First-principles data

- bimolecular gas-phase exchange Nb(CH₃)₃F₂ + Al(CH₃)₃ → Nb(CH₃)₄F + Al(CH₃)₂F: r²SCAN-D4//ωB97X-D3(BJ) (remark: not checked against measurements) H(products) − H(reactants) at 298 K 43.0 kJ mol⁻¹
- gas-phase protolysis TiCpCl3 + HCOOH → Ti(HCOO)Cl3 + CpH: PBE0-D3(BJ)//ωB97X-D3(BJ) (remark: the same calculation in ωB97M-V missed its lab check on transition metals' reaction enthalpies) H(products) − H(reactants) at 298 K 56.8 kJ mol⁻¹